Computed values

Na2HgF6 [Pnnm, #58] / r2SCAN meta-GGA / energy of formation -1.93 eV per atom
ZrCo2Si2 [I4/mmm] / r2SCAN meta-GGA / energy of formation -0.74 eV per atom
IrSbS [Pca21, #29] / r2SCAN meta-GGA / energy of formation -0.58 eV per atom
Bi3ScSe6 [R-3, #148] / r²SCAN+rVV10 / energy of formation -0.73 eV per atom
RhGeAs [P21/c, #14] / r²SCAN+rVV10 / energy of formation -0.45 eV per atom
Cd4ZnS5 [Cmc21, #36] / r²SCAN+rVV10 / energy of formation -0.82 eV per atom
ScRhGa3 [Pnma] / r2SCAN meta-GGA / energy of formation -0.65 eV per atom
LiVF5 [C2/c] / r²SCAN+U / energy of formation -3.08 eV per atom
Ca2Rh12Sb7 [P-6, #174] / r2SCAN meta-GGA / energy of formation -0.58 eV per atom
BiPtSbO6 [P-31c] / r²SCAN+rVV10 / energy of formation -1.26 eV per atom
Zr6AlO [R-3, #148] / r2SCAN meta-GGA / energy of formation -0.83 eV per atom
Nb2Co [I4/mcm, #140] / r2SCAN meta-GGA / energy of formation -0.09 eV per atom
LaP2 [Cc, #9] / r²SCANh / energy of formation -1.31 eV per atom
CdTeI [C2/m] / r2SCAN meta-GGA / energy of formation -0.53 eV per atom
MgCd2S3 [Cmc21, #36] / r2SCAN meta-GGA / energy of formation -1.09 eV per atom
GeMo2O8 [P2/c, #13] / HSE06 hybrid DFT / energy of formation -1.72 eV per atom
monoclinic MnSb2S4 [C2/m] / r²SCAN+rVV10 / energy of formation -0.54 eV per atom
Sb4S3 [Pnma, #62] / HSE06+D3 / energy of formation -0.10 eV per atom
Na3MoN3 [Cc, #9] / HSE06 hybrid DFT / energy of formation -0.38 eV per atom
V8O [P42/mnm, #136] / r²SCAN+rVV10 / energy of formation -0.56 eV per atom
Mg2TeO5 [C2/c, #15] / HSE06 hybrid DFT / energy of formation -1.96 eV per atom
Ti4ZnN2 [Cmcm, #63] / r2SCAN meta-GGA / energy of formation -1.29 eV per atom
Nd2InGa2 [P4/mbm, #127] / r²SCAN+rVV10 / energy of formation -0.74 eV per atom
Zn3Zr2O7 [Cmc21, #36] / r2SCAN meta-GGA / energy of formation -2.57 eV per atom